First-principles data

formula; system; functional; remark; result
monoclinic HfO2; substitutional Sc on the Hf site neighboring substitutional C on the O site, charge +2, spin 1/2, on the O site with 3 Hf at a mean 2.08 Å, about C1 symmetry, nucleus: Sc with 6 O at 2.04 to 2.24 Å and 1 C at 2.65 Å, part of the defect, 2.65 Å from the atom with the most spin; r2SCAN on HSE06 geometries; transition-metal guests' couplings missed their lab check; "isotropic component of the ⁴⁵Sc hyperfine interaction -3.81 MHz; ⁴⁵Sc dipolar hyperfine coupling constant T (A∥ = a_iso + 2T) -0.68 MHz"
amorphous SiO2 with 4.1 × 10¹⁴ F atoms/cm²; "etch step (*O)SiF3 + HF(g) → *OH + SiF4(g) (HF breaking the last Si-O back bond; once the site has reacted with 2 HF), at the Si that starts bonded to F at 1.56, F at 1.57, F at 1.57 and O at 1.60 Å, whose 1.60 Å bond breaks, 1.45 nm² cell"; r2SCAN+rVV10; "one edge is a state of the slab's back; one patch of a glass that a learned potential made; one site of one small amorphous model; the surface is metastable, as it has a lower form"; slab LUMO energy vs. vacuum after reaction, with any gas-phase product removed -1.98 eV